Computed values

K3Ba6Bi2SbO3 (space group C2/m) by r²SCANh (remark: doubtful: it includes the strain energy of another functional's geometry) → excess enthalpy over a mechanical mixture of P4/mmm KBa2BiO and P4/mmm KBa2SbO 0.282 meV per atom
K3Ba6BiSb2O3 (space group C2/m) by LDA (remark: doubtful: it includes the strain energy of another functional's geometry) → excess enthalpy over a mechanical mixture of P4/mmm KBa2BiO and P4/mmm KBa2SbO -0.110 meV per atom